DFT results

compound & theory & remark & result \\
\hline
tetragonal AlInAs2(100) [zincblende (110)] covered by rhombohedral LaAlO3(11-20) & r²SCAN+rVV10 with HSE06 band edges & - & valence offset (film less substrate) -3.45 eV; conduction offset (film less substrate) 0.391 eV \\
orthorhombic CuSe2(101) on tetragonal CdZnTe2(001) [zincblende (100)] & r²SCAN+rVV10 with HSE06 band edges & this method failed a lab check: a barrier's change between two metals on one substrate & electron barrier 1.47 eV; hole barrier 0.0632 eV \\
junction between AlAsSb (43.75% Sb) and Zn0.125Mg0.875S0.625Te0.375 on InP(110) & HSE06+SOC & - & hole barrier from the first layer into the second 1.09 eV; calculated first layer's gap 1.56 eV; calculated second layer's gap 2.61 eV \\
bilayer ThTe2I2 & r²SCAN+rVV10 & this method failed a lab check: work of separation & work of separation 0.216 J/m² \\
InAs/AlAs0.1875Sb0.8125 on AlAs0.1875Sb0.8125(001) & HSE06+SOC & - & electron barrier from the first layer into the second 1.29 eV; hole barrier from the first layer into the second -0.104 eV; calculated first layer's gap 0.307 eV; calculated second layer's gap 1.49 eV \\
cubic AlP(110) covered by cubic PbTiO3(110), fit 2 & r²SCAN+rVV10 with HSE06 band edges & - & valence offset (film less substrate) -1.51 eV; conduction offset (film less substrate) -1.07 eV \\
rhombohedral Bi(0001)/trigonal AgScSe2(10-10) stack, fit 2 & r²SCAN+rVV10 & - & shortest distance across 3.14 Å; interface dipole -0.750 eV \\
tetragonal Zn3P2(100)/tetragonal HgCdTe2(100) [zincblende (110)] stack & r²SCAN+rVV10 & - & work of separation 0.619 J/m²; shortest distance across 2.50 Å; interface dipole 0.343 eV \\
Fm-3m GeTe(110) on Fm-3m ZrO2(110), fit 3 & r²SCAN+rVV10 with HSE06 band edges & - & valence offset (film less substrate) 4.59 eV; conduction offset (film less substrate) -0.127 eV \\
L12-ordered CuAu3(111) on trigonal CaMg2N2(0001) & r²SCAN+rVV10 with HSE06 band edges & this method failed a lab check: a barrier's change between two metals on one substrate & electron barrier 2.78 eV; hole barrier 0.525 eV \\
orthorhombic TiGe2(111)/tetragonal ZnCN2(110) stack & r²SCAN+rVV10 & this method failed a lab check: work of separation & work of separation 0.529 J/m² \\
Ir3Hf–amorphous SiO2 interface & r²SCAN with HSE06 band edges & a learned potential made the glass; doubtful & hole barrier 4.92 eV \\